Compound; Space group; Case; Theory; Average DOS within approximately ±0.4 eV of the Fermi level [states/eV per atom]
B2 IrAl; Pm-3m; Mo substituting for Ir, 6.25% Mo; r2SCAN meta-GGA; 0.222
monoclinic AlCu2Ni; Cm; -; DFT-LDA; 0.503